Computed values

transition-state theory on r2SCAN+rVV10 (no better than guessing on published processes) predicts that the initial uptake of HfCl4 after the inhibitor (dimethylamino)trimethylsilane (100 Pa; a layer with a one-molecule gap in each cell wherever it stays) on native copper oxide, modeled as Cu2O(100) with 5.6 bridging OH groups per nm², versus amorphous SiO2 with 4.1 OH groups per nm² (p_precursor = 10 Pa) (remark: this method missed its lab check on sticking probabilities; first steps on ideal surfaces, not a film's selectivity; one patch of a glass that a learned potential made; the slab has a lower form; this approach missed its lab check on selectivity; uptake on SiO2 may be too high) has an orders of magnitude in uptake-rate ratio, oxidized Cu over SiO2, at 150 °C of 1.5 and an orders of magnitude in uptake-rate ratio, oxidized Cu over SiO2, at 250 °C of 2.0.